Computed values

Calculations on a (010)-oriented surface of GaAl5P2As4 (Cm, No. 8) (18.0 Å film) with MACE-MPA-0+D3(BJ) (machine-learned potential) yield a surface energy of 1.00 J m⁻².

With PET-OMat-S (machine-learned potential), we obtain for a (001)-oriented surface of KNa2SbS4 (I-42m, No. 121) (11.7 Å film) a surface energy of 0.14 J m⁻².

With rev-vdW-DF2, we obtain for a (11-20)-oriented surface of NaTaO3 (R3c, No. 161) (5.5 Å film) (remark: doubtful: it includes the strain energy of another functional's geometry) a surface energy of 1.12 J m⁻².

With MEAM (force field), we obtain for a (110)-oriented surface of Fe3Co2Ni (P4/mmm, No. 123) (6.1 Å film) a surface energy of 2.25 J m⁻².

With DFT (r2SCAN), we obtain for a (10-10)-oriented surface of Re2C (P63/mmc, No. 194) (9.9 Å film) a surface energy of 3.85 J m⁻².

Calculations on a (110)-oriented surface of face-centered cubic Pd (9.6 Å film) with PET-MAD-S 1.6 (machine-learned potential) yield a surface energy of 1.85 J m⁻². Experiment gives Pd (fcc, Fm-3m) a mean surface energy of 2.1 J/m².

Calculations on the (110) surface of B2 NiAl (Pm-3m) (6.1 Å film) with DFT-LDA (remark: doubtful: it includes the strain energy of another functional's geometry) yield a surface energy of 2.00 J m⁻².

With MS2, we obtain for the (110) surface of antifluorite Li2Se (Fm-3m) (12.8 Å film) (remark: doubtful: it includes the strain energy of another functional's geometry) a surface energy of 0.49 J m⁻².

Calculations on a (100)-oriented surface of SiGeO4 (P-421m, No. 113) (6.5 Å film) with DFT (PBE) yield a surface energy of 0.84 J m⁻².

Calculations on a (100)-oriented surface of ZrVP (Pnma, No. 62) (9.8 Å film) with DFT (r2SCAN) (remark: doubtful: it includes the strain energy of another functional's geometry) yield a surface energy of 2.45 J m⁻².

Calculations on the (10-10) surface of L11 NiCu (R-3m) (4.3 Å film) with EAM (force field) yield a surface energy of 1.82 J m⁻².

Calculations on a (001)-oriented surface of Ta2NbGe6 (C222, No. 21) (6.8 Å film) with PET-OMAD-S (machine-learned potential) yield a surface energy of 1.81 J m⁻².

With MACE-MPA-0 (machine-learned potential), we obtain for a (10-10)-oriented surface of TaNbN2 (P-3m1, No. 164) (10.0 Å film) a surface energy of 2.02 J m⁻².

Calculations on a (100)-oriented surface of HfO2 (P42/nmc, No. 137) (16.0 Å film) with DFT (PBE) (remark: doubtful: it includes the strain energy of another functional's geometry) yield a surface energy of 1.17 J m⁻².

With DFT (PBEsol), we obtain for a (11-20)-oriented surface of HfZrN2 (P-6m2, No. 187) (4.7 Å film) a surface energy of 2.80 J m⁻².

With SevenNet-0 (machine-learned potential), we obtain for the (100) surface of HfGeO4 (I-4m2) (5.7 Å film) a surface energy of 0.69 J m⁻².

Calculations on a (110)-oriented surface of fcc Fe (Fm-3m, No. 225) (9.9 Å film) with SevenNet-0 (machine-learned potential) yield a surface energy of 1.98 J m⁻². Measurements on Fe (γ, Fm-3m) find a mean surface energy of 2.1 J/m² (polycrystal).

Calculations on a (11-20)-oriented surface of PtSeTe (P-3m1, No. 164) (7.8 Å film) with PET-OMAD-S (machine-learned potential) yield a surface energy of 0.93 J m⁻².

Calculations on a (100)-oriented surface of CsMoFeP2 (I-4m2, No. 119) (7.9 Å film) with DFT (PBE) yield a surface energy of 0.91 J m⁻².

Calculations on a (001)-oriented surface of B31 NiSi (11.0 Å film) with revPBE (remark: doubtful: it includes the strain energy of another functional's geometry) yield a surface energy of 1.91 J m⁻².

Calculations on a (11-20)-oriented surface of HfNb2VC4 (R3m, No. 160) (7.9 Å film) with DFT (r2SCAN) yield a surface energy of 3.24 J m⁻².

Calculations on a (11-20)-oriented surface of In3PAs2 (P3m1, No. 156) (8.6 Å film) with DFT (PBE) yield a surface energy of 0.47 J m⁻².

Calculations on a (100)-oriented surface of Sc3Al2N5 (C2/m, No. 12) (13.9 Å film) with DFT (PBE) yield a surface energy of 1.74 J m⁻².

Calculations on a (11-20)-oriented surface of MgZnO2 (R3m, No. 160) (8.1 Å film) with SevenNet-0 (machine-learned potential) yield a surface energy of 1.12 J m⁻².

With DFT-LDA, we obtain for the (10-10) surface of wurtzite AlP (P63mc) (13.4 Å film) a surface energy of 0.98 J m⁻².

With DFT-LDA, we obtain for a (11-20)-oriented surface of TaNbC2 (P-6m2, No. 187) (3.7 Å film) (remark: doubtful: it includes the strain energy of another functional's geometry) a surface energy of 2.53 J m⁻².

Calculations on a (11-20)-oriented surface of B2NP (R3m, No. 160) (4.4 Å film) with vdW-DF2 (remark: doubtful: it includes the strain energy of another functional's geometry) yield a surface energy of 0.83 J m⁻².

With AM05, we obtain for a (100)-oriented surface of rutile-type SiO2 (18.9 Å film) (remark: doubtful: it includes the strain energy of another functional's geometry) a surface energy of 1.39 J m⁻². When SiO2 (amorphous) is measured, the mean surface energy is 0.27 J/m² (surface enthalpy).

Calculations on the (010) surface of FeB-type YPt (Pnma) (9.0 Å film) with PW91 yield a surface energy of 1.46 J m⁻².

With RPBE, we obtain for a (11-20)-oriented surface of HfGa (P-6m2, No. 187) (9.4 Å film) (remark: doubtful: it includes the strain energy of another functional's geometry) a surface energy of 1.27 J m⁻².

With vdW-DF-C09, we obtain for a (100)-oriented surface of ZrTi5N6 (C2/m, No. 12) (19.2 Å film) (remark: doubtful: it includes the strain energy of another functional's geometry) a surface energy of 2.10 J m⁻².

Calculations on a (001)-oriented surface of ZnSeO4 (P2/c, No. 13) (9.6 Å film) with DFT (PBE) (remark: doubtful: the cells may differ in a second way, such as a distortion that only some of them made, so their differences needn't come from the stated change) yield a surface energy of -0.80 J m⁻².